{"compound": "O vacancy near the interface between monoclinic HfO2(001) and amorphous SiO2, HfO2 on top", "system": "a-SiO2 side, 3.4 Å from interface 1, site with 2 Si nearest neighbors", "method": "HISS", "remark": "one site in one model; one charge is only metastable; the same calculation in HSE06 missed its lab check", "(0/-1) charge transition level above the VBM of monoclinic HfO2 [eV]": 6.71, "(0/-2) charge transition level above the VBM of monoclinic HfO2 [eV]": 6.62, "(-1/-2) charge transition level above the VBM of monoclinic HfO2 [eV]": 6.52}